Computed values

According to DSH, orthorhombic lanthanum tantalate (LaTaO4) (space group Cmc2_1) has a calculated largest energy gap near the Fermi level of 6.161 eV and a calculated E_LUMO − E_HOMO of 6.161 eV.

At the HSE06 level, the (11-20) surface of Al4AsSb3 (space group P3m1) (6.4 Å film) shows a calculated Eg^dir of 1.220 eV.

At the LDA level, a nanosheet of trigonal NbCoTe2 (space group P3m1) (1L) shows a formation energy per atom of -0.42 eV atom⁻¹.

According to WC, a tetragonal ordered ZnSe0.5Te0.5(110) slab (space group I-42d) (film thickness 18.6 Å) has a valence band maximum below the vacuum level of 5.40 eV.

According to WC, Zn3SiGe2C3S3 (space group P31m) has a directionally averaged hole effective mass (harmonic mean) of 0.513 m0.

According to N12, a neutral Cu vacancy defect (next to 2 Au and 10 Cu) in hexagonal AuCu5 (space group P-62m) (36-atom supercell, Cu-rich conditions) (remark: doubtful: it includes the strain energy of another functional's geometry) has a defect formation enthalpy ΔHf of 1.08 eV.

At the r²SCAN level, Pd4AgAu3Zn2 (space group Amm2) shows a DOS within ~0.4 eV of EF of 0.255 states/eV per atom, a G_VRH of 43.16 GPa, a Young's modulus (Voigt–Reuss–Hill average) of 118.4 GPa, a ΔH_mix relative to Pd2Au2Zn (I4/mmm) and Pd2Ag2Zn (I4/mmm) of -13.73 meV atom⁻¹, a Poisson's ratio (Voigt–Reuss–Hill average) of 0.371 and a longitudinal sound velocity vl (polycrystalline) of 3.960 km/s.

At the r²SCAN level, an orthorhombic Sc5BiSe4(010) slab (space group Immm) (film thickness 8.3 Å) shows a DOS within ~0.2 eV of EF of 0.539 states/eV per atom.

At the r²SCAN level, a neutral Si-on-Ge antisite defect in orthorhombic ordered Ge0.125Si0.875 (space group Pmn2_1) (calculated in a cell of 32 atoms) shows a calculated largest energy gap near the Fermi level of 0.741 eV and a calculated E_LUMO − E_HOMO of 0.741 eV.

At the N12 level, Mn4Ir2Rh4Pt2Al3Ga (space group Fmm2) shows a net spin moment of 1.11 μ_B/atom.

According to WC, a substitutional In impurity at the Zr site in Th3P4-type zirconium(IV) nitride (1 in every 12 substituted) (remark: doubtful: it includes the strain energy of another functional's geometry) has a substitution energy of 6.19 eV.

According to HSE06, a substitutional Nb impurity at the Sn site in tetragonal ZrSnSe4 (space group I-4) (1 in every 5 substituted) has a calculated largest energy gap near the Fermi level of 1.819 eV and a calculated E_LUMO − E_HOMO of 0.000 eV.

At the r²SCAN level, an orthorhombic TaPt5(010) slab (space group Cmmm) (film thickness 11.8 Å) shows a specific surface energy of 1.69 J/m^2.

According to r2SCAN+rVV10, a substitutional Cl impurity at the O site (site 2 of 3) in α-BaZrP2O8 (1 in every 32 substituted) has a substitution energy of 4.49 eV.

According to r2SCAN+D3(BJ)-ATM, the (100) surface of YHOSe (space group P21/m) (20.6 Å film) has a specific surface energy of 0.65 J/m^2.

At the LDA level, tetragonal BaAg2Ge2 (space group I4/mmm) shows a DOS within ~0.2 eV of EF of 0.362 states/eV per atom.